Calculated properties

Within HSE06 ΔSCF on r2SCAN+rVV10 geometries, a surface Zn atom (bonded to 3 O, and to Cl of the adsorbate; 1.3 Å below the adsorbate-free surface's top heavy atom) beside reacted SiHCl3 (split into Cl2HSi (on O) and Cl (on Zn)) on hydroxylated wurtzite ZnO(0001), with 5.6 bridging OH per nm² (coverage 0.92 per nm²) (remark: its lab check passed, but had no case like this; the slab has an unscreened polarization field; the slab's own field lowers the top's lines by roughly 0.2 eV against the substrate's; its calibration, in a metal, may not carry over; other products may be lower) is found to have a Zn 2p3/2 binding energy (referenced to the vacuum level of the adsorbate-free surface, calibrated to one measured line) of 1024.14 eV.